crystal, case, functional, remark, result
amorphous Si3N4 with 4.3×10¹⁴ cm⁻² NH2 and 4.3×10¹⁴ cm⁻² NH, "reaction NH2* + nPrCOOH → C4H7O2* + NH3 (nPrCOOH = butanoic acid), 1.16 nm² surface unit cell", r2SCAN+rVV10, not checked against measurements; its edge-sharing tetrahedra may be unusually reactive; one patch of a glass that a learned potential made; the slab has a lower form, "reaction energy from the separated reactants to the adsorbed products -1.02 eV; reaction energy including product desorption, relative to the separated reactants -0.78 eV; E_des of the gaseous product 0.24 eV"
"TiN (100), bare", "reaction SiMe3(NMe2) → SiMe3* + NMe2* (SiMe3(NMe2) = (dimethylamino)trimethylsilane), 1.16 nm² surface unit cell", rev-vdW-DF2//r2SCAN+rVV10, not checked against measurements, reaction energy from the separated reactants to the adsorbed products -0.26 eV
elementary step CH2NCH* + * → CH2NC* + H* on NiSi2(111) with Si termination, -, rev-vdW-DF2, not checked against measurements; the surface itself rearranges, "energy change of the surface reaction, each species adsorbed on its own 0.40 eV"
elementary step Al(CH3)3I* + * → Al(CH3)3* + I* on Al3Ti(110) with Al termination, -, r2SCAN+rVV10//rev-vdW-DF2, this method puts whole depositions too far uphill, "energy change of the surface reaction, each species adsorbed on its own -0.53 eV"